Simulation summary

HSE06@PBE run on monoclinic MgHfTa₂O₈ (space group C2, No. 5) finished: theoretical maximum bandgap in the neighbourhood of the Fermi energy = 5.734 eV, theoretical highest occupied to lowest unoccupied eigenvalue gap = 5.734 eV